First-principles data

crystal & case & functional & remark & out-of-plane electric field E$_z$ inside the film (negative if antiparallel to P) [MV/cm] \\
\hline
polar Pca2_1 Hf$_{0.5}$Zr$_{0.5}$O$_2$(001) slab between the Ti faces of two TiN(111) electrodes shorted together & 8 cation planes, ordered alloy model, TiN in the rock-salt structure strained to fit the film, abrupt interfaces with a single polar domain, P counted from cubic fluorite, top-interface first electrode plane with its metal swapped for Pt, polarized away from the top interface & r²SCAN+rVV10 & not checked against measurements; an electrode reconstructed; the film became distorted at an interface & -11.7 \\
short-circuited Pt(111)/wurtzite AlN(0001)/Pt(111) capacitor & 8 cation planes thick, fcc Pt strained to fit the film, abrupt single-domain model, with 1/3 H added for each outermost cation at its top interface, polarized away from the top interface & r²SCAN+rVV10 & not checked against measurements; an electrode reconstructed & 0.8 \\